Ni0.5Co0.5TiO3 in R-3, #148, random substitutional alloy by r2SCAN+U → formation enthalpy -2.49 eV/atom
Cu0.5Ag0.5AlS2 in I-42d, #122, random substitutional alloy by r²SCAN → formation enthalpy -0.93 eV/atom
ordered Ta2Se0.5S0.5 in P4mm, #99 by r2SCAN+rVV10 → formation enthalpy -0.61 eV/atom
Mo2.5V2.5Si3 in I4/mcm, random alloy by r²SCAN → formation enthalpy -0.53 eV/atom
Zr6Fe0.75Pt0.25Sb2 in P-62m, random alloy by r²SCAN → formation enthalpy -0.61 eV/atom
ThRu3C in Pm-3m by r²SCAN → formation enthalpy -0.30 eV/atom
V0.375Ti0.625O2 in Pmma, #51, random substitutional alloy by r2SCAN+U (remark: The cell didn't keep the structure that is given, since the atoms of one kind of site moved 0.10 Å together, so its values are those of a distorted form) → formation enthalpy -2.97 eV/atom
Pt0.857Po0.143S2 in P-3m1, #164, random substitutional alloy by r2SCAN+rVV10 → formation enthalpy -0.35 eV/atom
Zr4YN4 in I4/m, #87 by r²SCAN → formation enthalpy -1.74 eV/atom
Cr2Tl3O8 in R-3m, #166 by r2SCAN+rVV10 → formation enthalpy -1.52 eV/atom
ordered MoSe0.5S1.5 in P-6m2, #187 by r2SCAN+rVV10 → formation enthalpy -0.92 eV/atom
EuSi2O2N2 in P1, #1 by r²SCAN → formation enthalpy -2.29 eV/atom
IrCo3Th8Se4 in R-3m, #166 by r2SCAN+rVV10 → formation enthalpy -1.08 eV/atom
CdGeAs0.75P1.25 in I-42d, #122, random substitutional alloy by r2SCAN+rVV10 → formation enthalpy -0.14 eV/atom
Nb3.667V1.333Se4 in I4/m, #87, random substitutional alloy by r²SCAN → formation enthalpy -0.78 eV/atom
SnGeTe3 in P21/c by r2SCAN+rVV10 → formation enthalpy -0.11 eV/atom
BiPtZr in I4/mmm, #139 by r2SCAN+rVV10 → formation enthalpy -0.70 eV/atom
WTaTe4 in Pmn2_1, #31 by r2SCAN+rVV10 → formation enthalpy -0.26 eV/atom
TiP2O7 in Pa-3 by r²SCAN → formation enthalpy -2.67 eV/atom
Ni1.5Ag1.5Pt in Pm-3m, #221, random substitutional alloy by r²SCAN → formation enthalpy 0.10 eV/atom
CuAlS1.786Se0.214 in I-42d, #122, random substitutional alloy by r²SCAN → formation enthalpy -0.94 eV/atom
Rh2EuAs2 in I4/mmm, #139 by r²SCAN → formation enthalpy -0.92 eV/atom
Al2Cs3Sb3 in P2_1/m, #11 by r2SCAN+rVV10 → formation enthalpy -0.57 eV/atom
MgTe0.244Se0.756 in F-43m, #216, random substitutional alloy by r2SCAN+rVV10 → formation enthalpy -1.33 eV/atom
Cu2Zn0.75Fe0.25GeSe4 in I-42m, random alloy by r²SCAN → formation enthalpy -0.41 eV/atom
K2Tl2Se2S in C2/m by r2SCAN+rVV10 → formation enthalpy -0.79 eV/atom
Sn2P2O7 in C2/c by r2SCAN+rVV10 → formation enthalpy -2.06 eV/atom
PdS1.5Se0.5 in Pbca, #61, random substitutional alloy by r2SCAN+rVV10 → formation enthalpy -0.33 eV/atom
Sc0.233Ca0.767Si in Cmcm, #63, random substitutional alloy by r²SCAN → formation enthalpy -0.61 eV/atom
Hf2TiTe6 in C2/m by r2SCAN+rVV10 → formation enthalpy -0.91 eV/atom
Zn2Sr2As3 in C2/m, #12 by r²SCAN → formation enthalpy -0.95 eV/atom
NiSe2I in C2/m, #12 by r2SCAN+rVV10 → formation enthalpy -0.21 eV/atom